Compound  Space group  System  Method  Theoretical largest Eg near the Fermi energy [eV]  Theoretical highest occupied to lowest unoccupied eigenvalue gap [eV]  experiment
Zn4SSeTe2  R3m, No. 160  neutral tellurium vacancy defect (VTe) (site 2 of 2), 32-atom supercell  DD-PBE0  1.277  1.277  -
hexagonal InGaO3  P63/mmc, No. 194  gadolinium dopant on an indium site (GdIn), 1 in every 6 substituted  PBEsol+SOC  1.544  1.544  undoped InGaO3 (β-Ga2O3 type, C2/m): band gap = 3.3 eV (approximate)
Cu2HgO4  I41/a, No. 88  -  HSE06 hybrid DFT  1.712  1.712  -
Ge2O3  -  2D sheet  HSE06 hybrid DFT  4.961  4.961  -